First-principles data

The Vac_O–Vac_O center in monoclinic ZrO2 (charge +1, spin 1/2, on the O site with 4 Zr at a mean 2.21 Å and the O site with 3 Zr at a mean 2.09 Å, about C1 symmetry, nucleus: Zr with 5 O at 2.03 to 2.23 Å, 3.47 Å from the atom with the most spin) was studied in HSE (remark: hardly checked against measurements for such a metal; the orbital term is left out, and may be large; the isotropic part lacks core polarization), where its axial ⁹¹Zr hyperfine coupling b (A∥ = a + 2b) equals -10.6 MHz.

Within DD-PBE0 on HSE06 geometries, the Al_Hf–Vac_O center in ZrHfO4 (space group Pc, #7) (polar orthorhombic phase, Hf and Zr in alternate (001) planes, charge 0, spin 1/2, on the O site with 2 Hf and 2 Zr at a mean 2.19 Å, about C1 symmetry, nucleus: Zr with 6 O at 2.04 to 2.28 Å, 3.45 Å from the atom with the most spin) (remark: hardly checked against measurements for such a metal; the orbital term is left out, and may be large; the isotropic part lacks core polarization) is found to have an axial ⁹¹Zr hyperfine coupling b (A∥ = a + 2b) of -8.27 MHz.